{"formula": "nucleophilic cleavage by F⁻ of the Si–N bond in the Si(NH2)F2-NHSiH3 cluster model of Si3N4 in aqueous media", "case": "plus 3 explicit H2O, etchant conc. 1 M, proceeding associatively", "xc": "ωB97M-V/SMD//B3LYP-D4", "remark": "this method missed its lab check", "electronic energy of the sixth intermediate relative to the separated reactants (adduct) [kJ/mol]": -82.2, "electronic energy of the seventh transition state relative to the separated reactants (Si-N breaks) [kJ/mol]": -62.3, "electronic energy of the product complex relative to the isolated reactants [kJ/mol]": -133.8}
{"formula": "Si nitride Si-N scission by HF (Si(NH2)2F-NHSiH3 cluster, aqueous phase)", "case": "plus 6 explicit H2O, etchant conc. 1 M, proceeding associatively", "xc": "ωB97M-V/SMD//B3LYP-D4", "remark": "this method missed its lab check", "electronic energy of the sixth intermediate relative to the separated reactants (adduct) [kJ/mol]": -130.3, "electronic energy of the seventh transition state relative to the separated reactants (Si-N breaks) [kJ/mol]": -111.8, "electronic energy of the product complex relative to the isolated reactants [kJ/mol]": -189.2}